First-principles data

The (211) surface plane of HgCd3S4 (P-43m, no. 215) was studied in r2SCAN+rVV10, where its surface energy γ equals 0.61 J/m².
Within r²SCAN, the (011) surface plane of Ti3SnO7 (P21/m, no. 11) is found to have a surface energy γ of 0.57 J/m².
The (110) surface plane of Cs3Al3OSe5 (P-1, no. 2) was studied in r²SCAN, where its surface energy γ equals 0.12 J/m².
Within r²SCAN, the (100) surface plane of KFeS2 (potassium dithioferrate) (P21/c, no. 14) is found to have a surface energy γ of 0.15 J/m².
The (130) surface plane of BeGeN2 (Pmc21, no. 26) was studied in r²SCAN, where its surface energy γ equals 2.27 J/m².
The (10-10) surface plane of MgBe25Te26 (P3, no. 143) was studied in r²SCAN, where its surface energy γ equals 0.39 J/m².
The (001) surface plane of Mg6Pd3Sn (P4/mmm, no. 123) was studied in GGA-PBEsol, where its surface energy γ equals 0.63 J/m².
Within r²SCAN, the (111) surface plane of Ca2TaSi6N11 (P4bm, no. 100) (remark: may be polar) is found to have a surface energy γ of 1.96 J/m².
Within r²SCAN, the (110) surface plane of K2HgZn2SiTe6 (C2/c, no. 15) is found to have a surface energy γ of 0.23 J/m².
Within GGA-PBEsol, the (110) surface of ScTiRu2 (Fm-3m) is found to have a surface energy γ of 2.40 J/m².
The (100) surface plane of LiInGa2 (P4/mmm, no. 123) was studied in r²SCAN, where its surface energy γ equals 0.58 J/m².
Within r2SCAN+rVV10, the (130) surface plane of CaPdO3 (Cmcm, no. 63) is found to have a surface energy γ of 1.53 J/m².
Within r²SCAN, the (130) surface plane of Ta3SiC (Cmcm, no. 63) is found to have a surface energy γ of 1.89 J/m².
The (02-21) surface plane of Fe8Co7Ni (R3m, no. 160) was studied in r²SCAN, where its surface energy γ equals 2.84 J/m².
The (310) surface plane of Cs2GaSb2 (Pnma, no. 62) was studied in r2SCAN+rVV10, where its surface energy γ equals 0.29 J/m².
Within r²SCAN, the (111) surface plane of Rb3As4OCl6F7 (P1, no. 1) (remark: may be polar) is found to have a surface energy γ of 0.18 J/m².
Within r2SCAN+rVV10, the (122) surface plane of MgAl2Te4 (Pmm2, no. 25) is found to have a surface energy γ of 0.46 J/m².
The (01-13) surface plane of Ca3BiTe2 (P-3m1, no. 164) was studied in r2SCAN+rVV10, where its surface energy γ equals 0.60 J/m².
Within r2SCAN+rVV10, the (100) surface plane of Na3AgGeTe4 (P-43n, no. 218) (remark: perhaps lowered by a distortion) is found to have a surface energy γ of 0.31 J/m².
The (111) surface plane of PdAlSi (F-43m, no. 216) was studied in r²SCAN, where its surface energy γ equals 1.27 J/m².
The (11-28) surface plane of MoTeSe (P63mc, no. 186) was studied in r2SCAN+rVV10, where its surface energy γ equals 0.87 J/m².
The (111) surface plane of ScGa2Ge (P4/mmm, no. 123) was studied in r²SCAN, where its surface energy γ equals 0.67 J/m².
Within r²SCAN, the (41-52) surface plane of V3B7 (P6/m, no. 175) is found to have a surface energy γ of 2.78 J/m².
Within r2SCAN+D4, the (001) surface plane of ZnS (zinc sulfide) (Pnma, no. 62) is found to have a surface energy γ of 0.37 J/m².